DFT results

| formula | theory | remark | harmonic cV at 100 K [J g⁻¹ K⁻¹] | harmonic cV at 150 K [J g⁻¹ K⁻¹] | harmonic cV at 200 K [J g⁻¹ K⁻¹] | harmonic cV at 250 K [J g⁻¹ K⁻¹] | harmonic cV at room temperature [J g⁻¹ K⁻¹] | harmonic cV at 400 K [J g⁻¹ K⁻¹] |
|---|---|---|---|---|---|---|---|---|
| melt-quenched amorphous ZnGeHfSnOx (Zn:Ge:Hf:Sn = 49:22:17:12) | r2SCAN+rVV10 | a learned potential made the glass | 0.183 | 0.265 | 0.327 | 0.374 | 0.409 | 0.453 |